When Au2LiNaPb2Te4 in #3 is calculated with N12 (remark: doubtful: it includes the strain energy of another functional's geometry), the E_f is -0.36 eV atom⁻¹.
When Al3As6Ga2Tl in #156 is calculated with r²SCAN, the E_f is -0.42 eV atom⁻¹.
When Al2CrN3 in #12 is calculated with r²SCAN, the E_f is -1.24 eV atom⁻¹.
When AlCuW in #74 is calculated with LDA (remark: doubtful: it includes the strain energy of another functional's geometry), the E_f is -0.11 eV atom⁻¹.
When ordered Cd0.75Zn0.25O in #139 is calculated with vdW-DF, the E_f is -1.26 eV atom⁻¹.
When CSn7 in #8 is calculated with LDA, the E_f is 0.47 eV atom⁻¹.
We ran r²SCAN on HfLa2MgO6 in #146 (remark: doubtful) and found that its E_f is -3.62 eV atom⁻¹.
When BeCdHg3Te5 in #1 is calculated with r²SCAN, the E_f is -0.31 eV atom⁻¹.
We ran LDA on AgAuLaMg in #160 and found that its E_f is -0.54 eV atom⁻¹.
When AlAs2In5N4 in #156 is calculated with GGA-PBEsol, the E_f is -0.02 eV atom⁻¹.
We ran AM05 on Ga2InN2Sb in #8 (remark: doubtful: it includes the strain energy of another functional's geometry) and found that its E_f is 0.00 eV atom⁻¹.
When CaRu2Si2Y in #99 is calculated with BEEF-vdW, the E_f is -0.70 eV atom⁻¹.
When MgCdPb2P4 in I-4 is calculated with SevenNet-l3i5 (machine-learned potential), the E_f is 0.00 eV atom⁻¹.
When Ga2PdSrZn in #119 is calculated with HSE, the E_f is -0.57 eV atom⁻¹.
When HfSi4Ta6Ti in #38 is calculated with PET-OMat-S (machine-learned potential), the E_f is -0.60 eV atom⁻¹.
When Sr2Ca2Mg2SbAsP2 in Cm is calculated with r²SCAN, the E_f is -1.23 eV atom⁻¹.
When OZr2 in #164 is calculated with LDA, the E_f is -2.02 eV atom⁻¹.
We ran PET-OMat-S (machine-learned potential) on BiInSSn in #160 and found that its E_f is -0.13 eV atom⁻¹.
We ran r2SCAN-L on Ba3Y2S6 in I4/mmm and found that its E_f is -2.29 eV atom⁻¹.
When Ta2W2Mo in C2/m is calculated with PET-MAD-S 1.6 (machine-learned potential), the E_f is -0.08 eV atom⁻¹.
When AlCoTi in #107 is calculated with MACE-MPA-0 (machine-learned potential), the E_f is -0.44 eV atom⁻¹.
When BaCSnSr2 in #123 is calculated with MACE-MPA-0 (machine-learned potential) (remark: doubtful: it relaxed to a cell whose proportions differ from the given one's by over 8%), the E_f is 0.02 eV atom⁻¹.
We ran AM05 on GaGe3Ti2 in #38 and found that its E_f is -0.55 eV atom⁻¹.
We ran GGA-PBEsol on WB4 in P63/mmc and found that its E_f is -0.27 eV atom⁻¹.
When ordered Na1.25Li0.75S in #6 is calculated with HSE, the E_f is -1.23 eV atom⁻¹.
We ran RPA@r2SCAN on FSY in #187 and found that its E_f is -3.31 eV atom⁻¹.
We ran r2SCAN+D3(BJ)-ATM on F4LaLu3O4 in #44 and found that its E_f is -3.82 eV atom⁻¹.
We ran PBEsol+D3(BJ) on CsF6NaSe in #149 and found that its E_f is -2.30 eV atom⁻¹.
When AgO2Sr in #123 is calculated with BEEF-vdW, the E_f is -1.56 eV atom⁻¹.
When Pb2SSe2Sn in #164 is calculated with r²SCAN, the E_f is -0.59 eV atom⁻¹.
We ran GGA-PBEsol on Al2Co3Ge in #65 and found that its E_f is -0.48 eV atom⁻¹.
When half-Heusler RuSbTa is calculated with PET-MAD-S 1.6+D3(BJ) (machine-learned potential), the E_f is -0.46 eV atom⁻¹.